Simulation summary

formula; space group; case; theory; remark; result
AgCu4; P4/nmm; -; HSE; -; near-Fermi-level density of states (DOS, window half-width ≈ 0.2 eV) 0.229 states/eV per atom
Pd5Zn; P-62m, No. 189; (10-10)-oriented surface, 4.1 Å film; MS-B86bl; -; near-Fermi-level density of states (DOS, window half-width ≈ 0.2 eV) 1.751 states/eV per atom
TiNiGe2; P4/nmm; (100) surface, 7.4 Å film; HSE03; -; near-Fermi-level density of states (DOS, window half-width ≈ 0.2 eV) 0.643 states/eV per atom
Zr2S; P-3m1, No. 164; (11-20)-oriented surface, 14.1 Å film; HISS; -; near-Fermi-level density of states (DOS, window half-width ≈ 0.2 eV) 0.338 states/eV per atom
LaYAgCu; F-43m, No. 216; (110)-oriented surface, 12.7 Å film; GGA-PBEsol; -; near-Fermi-level density of states (DOS, window half-width ≈ 0.2 eV) 0.958 states/eV per atom
Sr2PtI; -; (010) film, about 9 Å thick (on the ordered crystal's own axes), with Br for the outermost I; SOGGA; -; near-Fermi-level density of states (DOS, window half-width ≈ 0.2 eV) 0.443 states/eV per atom
Pd6Ag2B; Fm-3m, No. 225; (111)-oriented surface, 18.5 Å film; WC; doubtful; near-Fermi-level density of states (DOS, window half-width ≈ 0.2 eV) 0.521 states/eV per atom
Zr4PtCu; I422, No. 97; -; optPBE-vdW; -; near-Fermi-level density of states (DOS, window half-width ≈ 0.2 eV) 1.088 states/eV per atom
W2Mo5; I4/mmm, No. 139; -; vdW-DF3-opt1; doubtful; near-Fermi-level density of states (DOS, window half-width ≈ 0.2 eV) 0.558 states/eV per atom
WCoGe; P-62m; -; HSE; -; "near-Fermi-level density of states (DOS, window half-width ≈ 0.2 eV) 0.375 states/eV per atom; degree of spin polarisation around EF -22.61 %; maximum atom-resolved spin moment 1.574 μ_B"
ZrTe2 (zirconium(IV) telluride); C2/m, No. 12; (010)-oriented surface, 11.6 Å film; r²SCAN; -; near-Fermi-level density of states (DOS, window half-width ≈ 0.2 eV) 0.205 states/eV per atom
Ta5W4Zn; P4/mmm, No. 123; -; HISS; -; near-Fermi-level density of states (DOS, window half-width ≈ 0.2 eV) 0.523 states/eV per atom
La4InGa3; R-3m, No. 166; (11-20)-oriented surface, 13.3 Å film; GGA-PBEsol; doubtful: the cell's symmetry or starting geometry may have kept it from a lower structure; near-Fermi-level density of states (DOS, window half-width ≈ 0.2 eV) 0.831 states/eV per atom
NbPt2; -; (110) film, about 10 Å thick, with Hf for the outermost Nb; GGA-PBEsol; -; near-Fermi-level density of states (DOS, window half-width ≈ 0.2 eV) 0.512 states/eV per atom
Ti3PdNi2; P4/mmm, No. 123; -; HSE; -; near-Fermi-level density of states (DOS, window half-width ≈ 0.2 eV) 0.953 states/eV per atom
Nb2MoZn; P4/mmm; (110) surface, 9.2 Å film; HSE; -; near-Fermi-level density of states (DOS, window half-width ≈ 0.2 eV) 0.609 states/eV per atom